Calculations on elpasolite Cs2LiLaCl6 (space group Fm-3m) (on the lattice of Cs2LiYCl6) with DFT (PBE) yield a lowest optical phonon at the zone centre (negative if imaginary) of 20.43 cm⁻¹ and a mean electronic relative permittivity of 2.962.